According to r²SCAN, GaSb (F-43m) with C replacing 1.56% of the Sb atoms (2.7×10²⁰ cm⁻³) (periodically arranged neutral dopants, cell fixed to the undoped r2SCAN+rVV10 one) (remark: not checked against measurements) has a computed bandgap variation arising from impurity-induced lattice strain alone of 0.094 eV.